compound & case & functional & remark & electric quadrupole coupling constant C_Q of the O-17 nucleus [MHz] & quadrupolar asymmetry \\
\hline
underdense amorphous InGaZnO$_4$ of density 5.53 g/cm³ & O atom (bonded to 1 In and 2 Ga; 2.64 Å from the defect) at an O vacancy holding one H (charge +1; as H on metal; the missing O was bonded to 2 In and 1 Ga; nearest metals Ga at 2.0 Å, In at 2.1 Å, In at 2.7 Å, Ga at 3.0 Å and Zn at 3.3 Å) & r2SCAN & such values missed their lab check; a learned potential made the glass & 5.14 & 0.12 \\